Computed values

Hf₃Zr₄N₇ [R3, #146], S substituting for N (site 2 of 3), 1 in 14 by r²SCAN+rVV10 => D(E) averaged from about 0.4 eV below to about 0.4 eV above E_F 0.328 states/eV per atom